Simulation summary

Q: What does rigid-ion Morse (force field) give for Zr2SnGeO8 (I-42m) (remark: doubtful: the cell and its end members may not have kept one structure)?
A: The energy of mixing from Zr3GeO8 and Sn3GeO8 in the I-42m structure is 24.06 meV/atom.

Q: What does rigid-ion Morse (force field) give for ZrSn2GeO8 (I-4) (remark: doubtful: the cell and its end members may not have kept one structure)?
A: The energy of mixing from Zr3GeO8 and Sn3GeO8 in the I-42m structure is 8.261 meV/atom.